First-principles data

Be<sub>2</sub>SbO<sub>3</sub>F (R3) by r2SCAN+rVV10 → net magnetization 0.00 μB/atom
Na<sub>2</sub>MnFe<sub>2</sub>(PO<sub>4</sub>)<sub>3</sub>(110) (C2/c) by r2SCAN+U → surface energy per unit area 0.57 J m-2
potassium thallium bismuth fluoride KTlBiF<sub>6</sub> (Cmmm), (131) slab by r2SCAN → surface energy per unit area 0.23 J m-2
Ba<sub>2</sub>Sb<sub>2</sub>Te<sub>5</sub> (P2<sub>1</sub>) by r2SCAN → volume per atom 38.2 Å³ per atom
Li2Mn2GaTe5 (Cc), (10-1) surface by r2SCAN → surface energy per unit area 0.27 J m-2
bismuth copper tin sulfide BiCu<sub>3</sub>SnS<sub>4</sub> (P1) by r2SCAN+rVV10 → enthalpy of formation -0.36 eV/atom
CoGeS<sub>4</sub> (P1) by r2SCAN+rVV10 → volume per atom 18.8 Å³ per atom
Zn<sub>2</sub>Al<sub>2</sub>PN<sub>5</sub> (Cmc2<sub>1</sub>) by r2SCAN+rVV10 → volume per atom 10.4 Å³ per atom
intermetallic FeCoAl<sub>3</sub> (P3m1) by r2SCAN → enthalpy of formation -0.24 eV/atom
iron gold arsenide Fe<sub>2</sub>Au<sub>5</sub>As<sub>3</sub> (Cmc2<sub>1</sub>) by r2SCAN+rVV10 → enthalpy of formation 0.14 eV/atom
titanium ruthenium oxide TiRuO<sub>4</sub> (P2<sub>1</sub>/c) by r2SCAN → crystallographic density D<sub>x</sub> 5.60 g/cc, cohesive energy (E<sub>coh</sub>) 5.94 eV/atom
sodium magnesium phosphide NaMgP (P4/nmm) by LAK → enthalpy of formation -0.74 eV/atom
cobalt palladium arsenide Co<sub>3</sub>PdAs<sub>2</sub> (P4mm) by r2SCAN → net magnetization 0.00 μB/atom
orthorhombic Pb3O4 (Pbam) by r2SCAN+rVV10 → crystallographic density D<sub>x</sub> 8.99 g/cc, decomposition energy ΔE<sub>d</sub> (compound minus competing phases) -12 meV per atom, cohesive energy (E<sub>coh</sub>) 4.16 eV/atom [measured: Pb3O4 (minium, P42/mbc): density = 8.926 g/cm³ (X-ray density); Pb3O4 (tetragonal, P42/mbc): cohesive energy = 3.3927 eV per atom (0 K)]
intermetallic Sr<sub>2</sub>HfZn (Cmcm) by r2SCAN (remark: the magnetic order is undecided) → net magnetization 0.07 μB/atom
1T-VSe<sub>2</sub> by r2SCAN+rVV10 → volume per atom 20.6 Å³ per atom
WFeBi2 (P3) by r2SCAN+rVV10 → crystallographic density D<sub>x</sub> 11.04 g/cc, decomposition energy ΔE<sub>d</sub> (compound minus competing phases) 85 meV per atom, cohesive energy (E<sub>coh</sub>) 4.52 eV/atom, DOS at the Fermi level 0.36 per eV per atom
gallium aluminum vanadium oxide GaAl<sub>2</sub>V<sub>3</sub>O<sub>12</sub> (C2), (10-1) slab by r2SCAN → surface energy per unit area 0.88 J m-2
manganese vanadium oxide MnV<sub>3</sub>O<sub>6</sub> (P1) by r2SCAN+U → crystallographic density D<sub>x</sub> 4.91 g/cc
CuSc3O6 (Imma) by PET-MAD, harmonic, on a structure that the potential relaxed and DFT didn't → frequency of the softest zone-centre optic mode with a machine-learning interatomic potential (negative when imaginary) 120 cm-1, highest Γ-point phonon frequency without LO-TO splitting (machine-learning potential) 711 cm-1, MLIP-predicted frequency of the softest cell-doubling mode (negative for an unstable mode) 58 cm-1, MLIP minimum phonon frequency ω<sub>min</sub> (negative if imaginary, otherwise 0) 0 cm-1, phonon ω<sub>max</sub> (MLIP) 759 cm-1, average vibrational frequency calculated with a machine-learned force field 370 cm-1
Cr<sub>2</sub>Ge<sub>3</sub>O<sub>10</sub> (Cm) by r2SCAN+rVV10 → maximum local magnetic moment 1.78 μ_B, Fermi-level spin polarization magnitude 100 %, energy by which FM order is favored over the best competing order 10.1 meV per magnetic atom
chromium germanide Cr<sub>5</sub>Ge (P4/nmm) by r2SCAN → volume per atom 13.1 Å³ per atom
lanthanum vanadium antimonide La<sub>2</sub>V<sub>5</sub>Sb<sub>3</sub> (Amm2) by r2SCAN+rVV10 (remark: the magnetic order is undecided) → maximum local magnetic moment 1.89 μ_B, J<sub>s</sub> 0.01 T, Fermi-level spin polarization magnitude 1 %
AuSb2O6 (C2/m) by r2SCAN+rVV10 → computed E<sub>gap</sub> 0.75 eV